| Compound | Space group | Case | Functional | Volume per atom [Å3/atom] |
|---|---|---|---|---|
| BiCoO2S | Pmm2 | at 4.5 GPa | optB88-vdW | 14.1 |